First-principles data

PrAgSb2 (P4/nmm) by r2SCAN -> Eliashberg coupling constant λ 0.33, Σλ_ν/λ for the three lowest phonon branches (ν = 1–3) 9 %, superconducting T_c without 4f moments 0.00 K, anisotropic-gap critical temperature with the 4f electrons treated as non-magnetic 0.44 K, electronic specific heat coefficient γ including electron-phonon enhancement 3.1 mJ/(K² mol of formula units), electronic density of states N(E_F) for both spin directions 0.25 per eV per atom
Ni2ScSi2 (I4/mmm, No. 139) by r2SCAN -> Eliashberg coupling constant λ 0.35, Σλ_ν/λ for the three lowest phonon branches (ν = 1–3) 36 %, superconducting transition temperature 0.13 K, T_c^aniso 0.25 K, Tc (McMillan) 0.15 K, critical temperature T_c estimated with the Allen–Dynes equation 0.15 K
Ti4SiN2 (Cmcm, No. 63) by r2SCAN -> Eliashberg coupling constant λ 0.40, Σλ_ν/λ for the three lowest phonon branches (ν = 1–3) 17 %, superconducting transition temperature 0.59 K, T_c^aniso 0.68 K, Tc (McMillan) 0.69 K, critical temperature T_c estimated with the Allen–Dynes equation 0.70 K
In2Ir (Fddd, No. 70) by PBEsol + SOC -> Eliashberg coupling constant λ 0.66, Σλ_ν/λ for the three lowest phonon branches (ν = 1–3) 20 %, superconducting transition temperature 2.1 K, T_c^aniso 2.2 K, Tc (McMillan) 2.3 K, critical temperature T_c estimated with the Allen–Dynes equation 2.4 K
IrSrP (P213, No. 198) by PBEsol + SOC -> Eliashberg coupling constant λ 0.26, Σλ_ν/λ for the three lowest phonon branches (ν = 1–3) 16 %, superconducting transition temperature 0.00 K, T_c^aniso 0.00 K, electronic specific heat coefficient γ including electron-phonon enhancement 2.0 mJ/(K² mol of formula units), electronic density of states N(E_F) for both spin directions 0.23 per eV per atom
kagome Sn2Fe3 (R-3m, No. 166) by PBEsol -> electron-phonon coupling strength in the minority spin channel 0.23, λ_tr (minority spin) 0.25
fluorite PaO2 by PBEsol + SOC -> Eliashberg coupling constant λ 0.35, Σλ_ν/λ for the three lowest phonon branches (ν = 1–3) 28 %, superconducting transition temperature 0.16 K, T_c^aniso 0.63 K, Tc (McMillan) 0.20 K, critical temperature T_c estimated with the Allen–Dynes equation 0.20 K
D022 NbPd3 (I4/mmm) by r2SCAN -> Eliashberg coupling constant λ 0.25, Σλ_ν/λ for the three lowest phonon branches (ν = 1–3) 29 %, superconducting transition temperature 0.00 K, T_c^aniso 0.00 K, electronic specific heat coefficient γ including electron-phonon enhancement 5.4 mJ/(K² mol of formula units), electronic density of states N(E_F) for both spin directions 0.45 per eV per atom